Q: What does r2SCAN meta-GGA give for AcZn2PN4 (I-42m) (+2.25% biaxial strain in the (100) plane, other dimensions held)?
A: The strain energy is 12.82 meV per atom and the average of the two in-plane principal stresses (tension taken as positive) is 6.878 GPa.

Q: What does r2SCAN meta-GGA give for ordered ZnSiP0.5As1.5 (C2) (ε_biax = +2% in the (001) plane)?
A: The strain energy is 8.077 meV per atom and the average of the two in-plane principal stresses (tension taken as positive) is 3.037 GPa.

Task: estimate the r2SCAN meta-GGA result for MgGeP2O8 (C2/m) (under uniaxial strain of -1% in the [001] direction).
Answer: strain energy 0.403 meV per atom and uniaxial stress σ (positive in tension) -1.238 GPa

Q: What does TM give for the zinc molybdenum nitride ZnMoN2 (P6_3/mmc) (ε_biax = +0.75% in the (10-10) plane)?
A: The strain energy is 1.683 meV per atom and the average of the two in-plane principal stresses (tension taken as positive) is 3.812 GPa.